| formula | method | remark | thermochemical onset at 0 K [eV] |
|---|---|---|---|
| dissociative electron attachment to gas-phase GeBrI2 yielding Br⁻ and GeI2 | ωB97M-V//ωB97X-D3(BJ) | not checked against measurements | -1.66 |
| F⁻ formation from gaseous TiF2Cl by electron-induced ion-pair dissociation, leaving TiFCl⁺ | CCSD(T)//ωB97X-D3(BJ) | not checked against measurements | 11.01 |
| dissociative electron attachment to gas-phase TaH2Cl2 yielding Cl⁻ and TaH2Cl | r2SCAN-D4//ωB97X-D3(BJ) | not checked against measurements | 1.51 |
| gas-phase dissociative ionization e⁻ + GaMe2Ph → GaMe2 + Ph⁺ + 2 e⁻ | ωB97M-V//ωB97X-D3(BJ) | not checked against measurements | 11.82 |